DFT results

m-HfO$_2$, defect pair of Zr on the Hf site and the O vacancy (Zr$_\text{Hf}$–V$_\text{O}$), charge -1, spin 1/2, on the O site with 4 Hf at a mean 2.20 Å, about C1 symmetry, nucleus: Hf with 7 O at 2.04 to 2.25 Å, 5.74 Å from the atom with the most spin by HSE06 hybrid DFT (remark: hardly checked against measurements for such a metal; the orbital term is left out, and may be large; the isotropic part lacks core polarization) => ¹⁷⁷Hf isotropic hyperfine parameter a$_{iso}$ 16.2 MHz, ¹⁷⁷Hf dipolar HFC A$_{dip}$ (A∥ = A$_{iso}$ + 2A_dip) -0.36 MHz